Calculated properties

Q: What does RPBE ΔSCF on r²SCAN+rVV10 geometries give for a surface Pd atom (bonded to 9 Pd, and to Cl of the adsorbate; level with the adsorbate-free surface's top heavy atom; one of 6 alike) beside reacted Cl2 (split into 2 × Cl (on Pd)) on clean Pd(111) (at a coverage of 0.95/nm²) (remark: other products may be lower)?
A: The core-level Pd 3d5/2 binding energy (from the Fermi level, calibrated to one measured line) is 335.00 eV and the core-level Pd 3d5/2 binding-energy shift (relative to the substrate's own line) is -0.08 eV.